Simulation summary

gaseous AlMe(OEt), name: ethoxo(methyl)aluminium; G0W0@ωB97X-D3(BJ)//ωB97X-D3(BJ) (remark: not checked against measurements); binding energy of occupied level 13 (counted from the highest, with levels of like energy grouped) 22.0 eV; binding energy of occupied level 14 (counted from the highest, with levels of like energy grouped) 23.9 eV; binding energy of occupied level 15 (counted from the highest, with levels of like energy grouped) 30.2 eV
gaseous W(CO)3(N2), name: tricarbonyl(dinitrogen)tungsten; G0W0@ωB97X-D3(BJ)//ωB97X-D3(BJ) (remark: not checked against measurements); binding energy of occupied level 13 (counted from the highest, with levels of like energy grouped) 35.1 eV